Computed values

DFT (r2SCAN) run on La5Zn2Sn (space group I4/mcm, #140) finished: Δa/a (%) per 1% ΔV/V = 0.31, axial strain ε_c (%) at a volume strain of 1% = 0.38